First-principles data

CoPt3Ge2Si2 in Pm | DFT-PBEsol | mean distance from the Co site to its 10 nearest neighbours 2.583 Å
Co8GeSi7 in Cm | DFT-PBEsol | mean distance from the Co site to its 10 nearest neighbours 2.485 Å
Co3PtGeSi3 in Pm | DFT-PBEsol | mean distance from the Co site to its 10 nearest neighbours 2.517 Å
NiCoPt2Si4 in Pm | DFT-PBE | mean distance from the Co site to its 10 nearest neighbours 2.566 Å
CoPdPt2Si4 in Pm | DFT-PBEsol | mean distance from the Co site to its 10 nearest neighbours 2.545 Å
Ni2Co2GeSi3 in Pm | DFT-PBE | mean distance from the Co site to its 10 nearest neighbours 2.503 Å
CoPt3Si4 in Pm | DFT-PBE | mean distance from the Co site to its 10 nearest neighbours 2.573 Å
Ni2CoPtSi4 in Pm | DFT-PBEsol | mean distance from the Co site to its 10 nearest neighbours 2.500 Å